Calculations on the Σ5 (210)[001] symmetric tilt grain boundary in fcc Al (0 K tensile test along the GB normal without lateral cell relaxation, 450 eV cutoff, 32-site bicrystal with a minimum width of 4.0 Å and a boundary every 15 Å) with DFT (r2SCAN) yield a mean lateral stress (at the highest normal stress, tension positive) of 7.5 GPa and a shear stress on the boundary plane (at the highest normal stress) of 0.0 GPa. With DFT (r2SCAN), we obtain for interstitial O at the Σ7 (321)[-111] symmetric tilt grain boundary in bcc W (one O atom per 0.38 nm² of boundary, pulled along its normal at 0 K with the lateral lattice held, 60-site bicrystal 5.5 Å across at its narrowest with boundaries 13 Å apart) a mean lateral stress (at the highest normal stress, tension positive) of 14.7 GPa and a shear stress on the boundary plane (at the highest normal stress) of 0.0 GPa.